Pb₄SSe₂Te [P4/mmm], -1% biaxial strain parallel to (001)
functional: PET-MAD-S 1.6 (machine-learned potential)
remark: without LO-TO splitting
highest zone-center phonon: 180 cm⁻¹

GePb₂Te₃ [P3̄m1]
functional: DFT (r2SCAN)
remark: without LO-TO splitting
highest zone-center phonon: 139 cm⁻¹

KIrS₂ [R3m], +1.5% strain applied along the [0001] axis
functional: hybrid DFT (HSE06)
remark: without LO-TO splitting
highest zone-center phonon: 348 cm⁻¹

HfTiCSi [Pmn2₁]
functional: DFT (PBEsol)
remark: without LO-TO splitting
highest zone-center phonon: 585 cm⁻¹

Hf₃TaBi₂P₂ [P3m1]
functional: DFT (r2SCAN)
remark: without LO-TO splitting
highest zone-center phonon: 391 cm⁻¹

1T-NbSe₂ [P3̄m1]
functional: GFN1-xTB (tight binding)
remark: without LO-TO splitting
highest zone-center phonon: 274 cm⁻¹

Pb₃Ta₂O₈ [R3̄m], in the Ba₃Ta₂O₈ lattice
functional: hybrid DFT (HSE06)
remark: without LO-TO splitting
highest zone-center phonon: 910 cm⁻¹

W₃Al₂Si₄ [C2]
functional: PET-MAD-S 1.6 (machine-learned potential)
remark: without LO-TO splitting
highest zone-center phonon: 437 cm⁻¹